Computed values

1. CoAl(110)/corundum-type Al2O3(01−12): r²SCAN+rVV10 interface distance d_int 1.96 Å
2. C2/m TaSb2(001) on P21/c HfO2(11-1): r²SCAN+rVV10 with HSE06 band edges (remark: this method failed a lab check: a barrier's change between two metals on one substrate) Φ_Bn 1.54 eV, Φ_Bp 4.12 eV
3. Cd(0001)/LiYF4(101): r²SCAN+rVV10 (remark: this method failed a lab check: a work of adhesion's change between two substrates) separation work 0.32 J/m2, work of adhesion (capped at twice the metal surface energy) 0.32 J/m2, wetting angle 108 °
4. orthorhombic YFeO3(100) grown on orthorhombic Rh2O3(001): r²SCAN+rVV10 with HSE06 band edges VBO (YFeO3 − Rh2O3) -0.75 eV, CBO (YFeO3 − Rh2O3) 0.31 eV
5. body-centered cubic Na(110)/orthorhombic YCrO3(100) stack: r²SCAN+rVV10 (remark: this method failed a lab check: work of separation) ideal work of separation (W_sep) 1.09 J/m2
6. ScRu on a diamond(001) substrate: r²SCAN with HSE06 band edges (remark: this method failed its lab check) Φ_Bn 4.23 eV, Φ_Bp 1.07 eV
7. PbZrO3–Ba0.5Sr0.5Zr0.75Sn0.25O3 heterointerface, strained to BaSnO3 (001): a dielectric-dependent hybrid+SOC (remark: this method failed a lab check: barrier for electrons) CBO (Ba0.5Sr0.5Zr0.75Sn0.25O3 − PbZrO3) 1.218 eV
8. LaAlO3–SrGeO3 heterointerface, strained to LaAlO3 (001): a dielectric-dependent hybrid+SOC VBO (LaAlO3 − SrGeO3) 0.058 eV, calculated E_g(LaAlO3) 5.680 eV, calculated E_g(SrGeO3) 2.620 eV
9. Cd(0001)/GaPO4(01−12): r²SCAN+rVV10 interface distance d_int 2.20 Å
10. cubic HgF2(111)/cubic RbCl(100) stack: r²SCAN+rVV10 ideal work of separation (W_sep) 0.44 J/m2, minimum atom–atom distance between film and substrate 2.70 Å, interface dipole potential step ΔV 1.46 eV
11. B3 BeTe(100) grown on tetragonal Ga2AsP(001) [zincblende (100)], fit 4: HSE06 (remark: not checked against measurements) VBO (BeTe − Ga2AsP) 0.41 eV, CBO (BeTe − Ga2AsP) 1.02 eV
12. Sb(0001)/NbN(001): r²SCAN+rVV10 separation work 0.92 J/m2, work of adhesion (capped at twice the metal surface energy) 0.60 J/m2, wetting angle 0 °, interface distance d_int 2.74 Å